First-principles data

Compound & Space group & Case & Method & Result \\
\hline
GeSSe & C2/m & - & r2SCAN+D3(BJ) & hole mass (harmonic mean over directions) 1.494 m_e \\
Pd6SnPb & R-3m & 2 + 2 superlattice & r2SCAN & volume 16.5 Å³/atom \\
CoNiFe2 & Imm2 & - & PBEsol & spin polarisation near the Fermi level -5.65 %; largest spin moment on one atom 2.141 μB \\
ScSF & P4/nmm & - & r2SCAN & volume 13.7 Å³/atom \\